Computed values

| compound | functional | result |
|---|---|---|
| film of Re(0001) on N-ended ε-Fe2N-type Ta2N(−12−11) | r²SCAN+rVV10 | W_sep 4.17 J/m^2; interfacial work of adhesion (bounded above by 2γ of the metal) 4.17 J/m^2; contact angle 72.6 degrees; equilibrium interface separation d_eq 1.36 Å |
| P4/nmm BiOCl(001) on P63/mmc MoSe2(0001) | r²SCAN+rVV10 | W_sep 0.267 J/m^2; shortest nearest-neighbour distance across the interface 3.51 Å; interface dipole (ID) -0.0393 eV |
| ZnWO4(010) (P2/c) on a ZnO2H2(101) (P212121) substrate, coincidence cell 2 | r²SCAN+rVV10 | W_sep 0.892 J/m^2; shortest nearest-neighbour distance across the interface 1.87 Å; interface dipole (ID) 0.741 eV |
| GaAs(110) (F-43m) on a CaSnO3(001) (Pnma) substrate | r²SCAN+rVV10 | W_sep 1.32 J/m^2; shortest nearest-neighbour distance across the interface 1.96 Å; interface dipole (ID) 1.16 eV |